hexagonal ordered Si<sub>0.5</sub>Sn<sub>0.5</sub>(0001) surface (P-6m2), 20.9 Å thick hydrogen-passivated film / SCAN / ionization potential: 4.49 eV
hcp Cu(0001) surface, 8.3 Å slab / LDA / work function: 5.25 eV [expt.: Cu (Fm-3m): work function = 4.4 eV (clean surface)]
orthorhombic Ni<sub>5</sub>PtSi<sub>3</sub> (Amm2) / r²SCAN (remark: doubtful: it includes the strain energy of another functional's geometry) / energy of formation: -0.53 eV per atom
rhombohedral Li<sub>2</sub>Ag<sub>2</sub>Cl<sub>3</sub>Br(11-20) surface (R3m), 7.6 Å slab / revPBE+D3(BJ) (remark: doubtful: it includes the strain energy of another functional's geometry) / surface energy: 0.66 J/m²
FeCo, (110) film, about 10 Å thick, with Ti for the outermost Co / WC (remark: doubtful) / density of states within about 0.2 eV of the Fermi level: 1.071 states/eV per atom / spin polarisation near the Fermi level: -39.70 % / largest spin moment on one atom: 2.643 μB
monoclinic Ni<sub>3</sub>Sn<sub>2</sub>Sb<sub>2</sub> (C2/m) / LDA / energy of formation: -0.24 eV per atom
rock-salt ZrN (Fm-3m), (110) surface, 6.5 Å film / PET-OMAD-S (machine-learned potential) / surface energy: 2.88 J/m²
MnCo (P-6m2), (11-20) surface, 6.1 Å film / GGA-PBE (remark: doubtful: it includes the strain energy of another functional's geometry) / surface energy: 3.38 J/m²
cubic BaSrZrTiO<sub>6</sub> (F-43m) / LDA / shear modulus (Hill average): 106.7 GPa / Young's modulus (Hill average): 268.8 GPa / highest zone-centre vibration of the computed cell: 828.9 cm⁻¹ / Poisson's ratio (Hill average): 0.259 / longitudinal speed of sound in a polycrystal: 7.466 km/s / transverse speed of sound in a polycrystal: 4.256 km/s
monoclinic TiNb<sub>2</sub>Al<sub>8</sub> (C2/m) / GGA-PBEsol (remark: doubtful: it includes the strain energy of another functional's geometry) / energy of mixing from Nb3Al8 and Ti3Al8 in the C2/m structure: 4.635 meV/atom
InAs(110) surface, 8.8 Å slab / GGA-PBE / mean distance to the nearest neighbour: 2.659 Å / distance between the film's outermost nuclei: 7.117 Å / shortest distance between two atoms: 2.646 Å
monoclinic Mn<sub>2</sub>V<sub>2</sub>O<sub>7</sub> (C2/m), P dopant on an O site (4-fold site), 1-in-21 replacement / GGA-PBEsol / lattice constant a: 6.325 Å / lattice constant b: 8.597 Å / lattice constant c: 5.075 Å / mean distance from the doped site to its nearest neighbour: 2.275 Å / change in volume per atom: 1.957 %
monoclinic HfSSe (P2<sub>1</sub>/m), Cl dopant on a S site, 1-in-8 replacement / r2SCAN+D3(BJ) / theoretical widest gap near the Fermi level: 1.139 eV / theoretical gap between filled and empty levels: 0.000 eV
InY2AlN4 (P3m1), (11-20) surface, 9.0 Å film / GGA-PBEsol / surface energy: 1.02 J/m²
orthorhombic TiSi(100) surface (Cmmm), 7.3 Å slab / BLYP (remark: doubtful: it includes the strain energy of another functional's geometry) / surface energy: 0.93 J/m²
orthorhombic FeCoB<sub>2</sub>(010) surface (Pmc2<sub>1</sub>), 3.9 Å slab / PET-OMat-S (machine-learned potential) / surface energy: 2.83 J/m²
TiTaN (Cmmm), (100) surface, 7.0 Å film / GGA-PBEsol (remark: doubtful: it includes the strain energy of another functional's geometry) / surface energy: 2.70 J/m²
WSnO4 (Cmmm), (100) surface, 3.4 Å film / RPBE / density of states within about 0.2 eV of the Fermi level: 0.736 states/eV per atom
triclinic Hg<sub>2</sub>ZnTe<sub>3</sub> (P1), Bi dopant on a Te site (site 3 of 6), 1-in-12 replacement / GGA-PBEsol / substitution energy: 1.32 eV
tetragonal ThOs<sub>2</sub>Si<sub>2</sub> (I4/mmm), Au dopant on an Os site, 1-in-10 replacement / r2SCAN+rVV10 / substitution energy: 0.75 eV
ThSb2 (P4/nmm), (100) surface, 10.9 Å film / rev-vdW-DF2 / work function: 4.29 eV
Al4P3As (R3m), (11-20) surface, 3.9 Å film / HSE06+D3(BJ) / theoretical smallest direct gap: 3.020 eV
CuZr2 (I4/mmm), (001) surface, 11.0 Å film / SevenNet-0 (machine-learned potential) / surface energy: 1.80 J/m²
Rh3CoNi2 (R32) / GGA-PBEsol / net moment: 0.88 μB per atom
LiZrNbCu (Pmm2), (010) surface, 6.5 Å film / LDA / theoretical band gap: 0.00 eV
cubic AuGa<sub>2</sub> (Fm-3m), neutral Ga on the Au site, supercell of 24 atoms, under gallium-rich conditions / r²SCAN / defect formation energy: 0.10 eV
orthorhombic BiSbO<sub>4</sub> (Cmmm), neutral Bi vacancy, 24-atom host supercell / r2SCAN+rVV10 (remark: doubtful: the moment doesn't fit the electron count, so bands are partly filled on this k-mesh) / net spin moment of the cell: 0.570 μB / largest spin moment on one atom: 0.064 μB
TiSnS3Se (Ima2), neutral Sn vacancy, 24-atom cell, from the pure elements / GGA-PBEsol (remark: doubtful: it includes the strain energy of another functional's geometry) / defect formation energy: 2.59 eV
monoclinic ZnP<sub>2</sub>(001) surface, 7.4 Å slab / GGA-PBE / surface energy: 0.68 J/m²
monoclinic Sc<sub>4</sub>In<sub>3</sub>N<sub>7</sub> (C2/m), Sn dopant on an In site (site 1 of 2), 1-in-6 replacement / GGA-PBE / theoretical widest gap near the Fermi level: 1.387 eV / theoretical gap between filled and empty levels: 0.000 eV
trigonal NbMoS<sub>2</sub>Se<sub>2</sub> (P3m1) / optB88-vdW / density of states within about 0.4 eV of the Fermi level: 0.426 states/eV per atom
rhombohedral Li<sub>2</sub>Mg<sub>4</sub>PtNi (R-3m), neutral Li vacancy, relative to the pure elements, supercell of 32 atoms / GGA-PBE / defect formation energy: 0.50 eV